First-principles data

K2PdTe3O12 in R-3m | DFT-r2SCAN | ΔE_f -1.18 eV atom⁻¹
Fe₅Rh in No. 12 | DFT-r2SCAN | ΔE_f -0.11 eV atom⁻¹
LaRhGa6 in P4/mmm | DFT-r2SCAN | ΔE_f -0.60 eV atom⁻¹
Ti₄VSiSb₂ in No. 140 | DFT-r2SCAN | ΔE_f -0.65 eV atom⁻¹
BaNiAl₄ in No. 63 | DFT-r2SCAN | ΔE_f -0.26 eV atom⁻¹
K3TiF6 in P-1 | r2SCAN+U | ΔE_f -3.35 eV atom⁻¹
RbCdRuBr₆ in No. 5 | r2SCAN+rVV10 | ΔE_f -0.93 eV atom⁻¹
Ba₄Co₂Se₄I₅ in No. 87 | r2SCAN+rVV10 | ΔE_f -1.62 eV atom⁻¹
PaPu₄O₁₀ in No. 87 | r2SCAN+U | ΔE_f -3.76 eV atom⁻¹
Ag₃As₁₁ in No. 8 | r2SCAN+rVV10 | ΔE_f 0.04 eV atom⁻¹
Ag₂ZnFeF₇ weberite | r2SCAN+U | ΔE_f -2.11 eV atom⁻¹
Pb5Cu2(CO3)(SO4)3(OH)6 in Pmn21 | r2SCAN+rVV10 | ΔE_f -1.39 eV atom⁻¹